DFT results

compound & case & method & remark & result \\
\hline
the reaction N2H4* → NH2NH* + H* on Mo(110) precovered with 1.7 PhEt per nm² & 1.75 nm² cell, PhEt: ethylbenzene & RPBE//rev-vdW-DF2 & the search may have missed a lower arrangement of the layer & activation energy from the adsorbed reactant 0.41 eV; reverse activation barrier from the separately adsorbed products 1.72 eV \\
reaction SiC* → C* + Si* on Al-terminated γ-TiAl(110) & - & RPBE//rev-vdW-DF2 & - & activation energy from the adsorbed reactant 0.75 eV \\
reaction Al(C2H5)2(Cp)* → Al(C2H5)2* + (Cp)* on Al/Sc-terminated Al3Sc(111) & - & rev-vdW-DF2 & this method missed its lab check & activation energy from the adsorbed reactant 0.15 eV; transition-state energy referenced to the vapour-phase reactant -1.43 eV \\
the reaction MoO2Br* → MoO2* + Br* on Si-terminated Mo3Si(110) & - & r2SCAN+rVV10//rev-vdW-DF2 & the same calculation in rev-vdW-DF2 missed its lab check & activation energy from the adsorbed reactant 0.87 eV \\
the reaction Rh(acac)(cod)* → Rh(cyclo[CH2CH2CHCHCH2CHCHCH])(acac)* + H* on Rh(111) precovered with 0.6 acac per nm² & 1.57 nm² cell, acac: acetylacetonate, cod: 1,5-cyclooctadiene & r2SCAN+rVV10//rev-vdW-DF2 & the same calculation in rev-vdW-DF2 missed its lab check on clean surfaces' barriers; the slab's lower magnetic state isn't used & activation energy from the adsorbed reactant 0.72 eV; transition-state energy referenced to the vapour-phase reactant -2.62 eV; transition-state energy relative to that on the clean surface, both referenced to the gas phase 0.04 eV \\
NiI$_2$(a) → NiI(a) + I(a) on the Si-terminated (111) face of NiSi$_2$ & - & r2SCAN+rVV10//rev-vdW-DF2 & the same calculation in rev-vdW-DF2 missed its lab check & activation energy from the adsorbed reactant 0.17 eV \\
CH$_3$CH$_2$CH$_2$CH(ads) → CH$_3$CH$_2$CH$_2$C(ads) + H(ads) on IrAl(110) with mixed Al/Ir termination & - & rev-vdW-DF2 & this method missed its lab check & activation energy from the adsorbed reactant 0.59 eV \\
elementary step CH$_3$NH* → CH$_3$* + NH* on CoAl(110) with mixed Al/Co termination & - & optB88-vdW//rev-vdW-DF2 & the same calculation in rev-vdW-DF2 missed its lab check & activation energy from the adsorbed reactant 1.31 eV \\
the reaction MoCl5* → MoCl4* + Cl* on Si-terminated hexagonal MoSi2(10-11) & - & optB88-vdW//rev-vdW-DF2 & the same calculation in rev-vdW-DF2 missed its lab check; the surface itself rearranges; it probably has a faster way to split & activation energy from the adsorbed reactant 0.26 eV; transition-state energy referenced to the vapour-phase reactant -2.74 eV \\
surface reaction CH$_2$CH_ads → C$_2$H$_2$_ads + H_ads on single-crystal Ru(0001) & - & optB88-vdW//rev-vdW-DF2 & the same calculation in rev-vdW-DF2 missed its lab check & activation energy from the adsorbed reactant 0.42 eV \\
the reaction CH3CH2CHC* → CH3CHCHC* + H* on Si-terminated TiSi(210) (axes b < c < a) & - & rev-vdW-DF2 & this method missed its lab check & activation energy from the adsorbed reactant 0.37 eV \\
the reaction Pt(CH2CHCH)* → Pt* + CH2CHCH* on Si-terminated PtSi(011) (axes b < a < c) & - & optB88-vdW//rev-vdW-DF2 & the same calculation in rev-vdW-DF2 missed its lab check & activation energy from the adsorbed reactant 0.17 eV \\
decomposition of surface-bound CHCHCHCC to surface-bound CHCHCH and C2 on silicon-terminated CoSi$_2$(111) & - & RPBE//rev-vdW-DF2 & - & activation energy from the adsorbed reactant 1.24 eV \\
B–O bond scission in BO* to give B* and O* on CsCl-structured RuSi(110) with mixed Ru/Si termination & - & RPBE//rev-vdW-DF2 & the surface itself rearranges & activation energy from the adsorbed reactant 2.62 eV \\
decomposition of surface-bound Si$_3$H$_8$ to surface-bound SiH$_3$SiH$_2$ and SiH$_3$ on silicon-terminated TaSi$_2$(10-12) & - & rev-vdW-DF2 & this method missed its lab check; the barrier may be too low, as DFT didn't follow the whole path; it probably has a faster way to split; an earlier saddle may be higher; the top lies below the separated reactants or products & activation energy from the adsorbed reactant -0.09 eV; transition-state energy referenced to the vapour-phase reactant -1.24 eV \\
the reaction Si(CH3)3(N(C(CH3)(NCH3))(CH3))* → Me-amd* + Si(CH3)3* on Ir(111) & Me-amd: N,N'-dimethylacetamidinate & RPBE//rev-vdW-DF2 & the reactant is unbound in this method, so this means little & activation energy from the adsorbed reactant 0.78 eV \\